Computed values

When SnTe₄Zr in P-3m1, no. 164 is calculated with r2SCAN+D3(BJ), the lowest ω_opt(Γ) (< 0 if imaginary) is 19.61 cm-1.

When a free-standing 2D crystal of BiSbTe₃ is calculated with DFT-LDA, the lowest ω_opt(Γ) (< 0 if imaginary) is 44.86 cm-1.

We ran PET-MAD-S 1.6 (machine-learned potential) on Ag₂BiSn in P-6m2, no. 187 and found that its lowest ω_opt(Γ) (< 0 if imaginary) is 28.79 cm-1.

We ran PET-OMat-S (machine-learned potential) on hcp Rh in P6₃/mmc, no. 194 (uniaxial [11-20] strain of +0.8%) and found that its lowest ω_opt(Γ) (< 0 if imaginary) is 134.8 cm-1.

When Ag₃Zn in Pm-3m, no. 221 (in the Pt₃Zn lattice) is calculated with PET-OMat-S (machine-learned potential), the lowest ω_opt(Γ) (< 0 if imaginary) is 129.1 cm-1.

When AlGaO₆Sc₂ in R3, no. 146 is calculated with DFT (PBE), the lowest ω_opt(Γ) (< 0 if imaginary) is 180.7 cm-1.

We ran DFT (PBE) on AgP2 in P21/c (+3% shear strain between [001] and [010]) and found that its lowest ω_opt(Γ) (< 0 if imaginary) is 50.23 cm-1.

We ran SevenNet-l3i5 (machine-learned potential) on L10 FeNi and found that its lowest ω_opt(Γ) (< 0 if imaginary) is 186.6 cm-1.